Calculated properties

With DFT-r2SCAN, we obtain for Co1 Cr1 V1 (space group P4/nmm) a mean interband ε2 from 800 to 2500 nm of 35.